{"formula": "TaSi3CGe3", "sg": "Cm", "xc": "GGA-PBEsol", "avg. 1NN shell distance (Ta site) [Å]": 2.113}
{"formula": "TaSi3C2Ge2", "sg": "Pm", "xc": "GGA-PBE", "avg. 1NN shell distance (Ta site) [Å]": 2.255}
{"formula": "Ta3Si4C5Ge2", "sg": "Cm", "xc": "r²SCAN", "avg. 1NN shell distance (Ta site) [Å]": 2.154}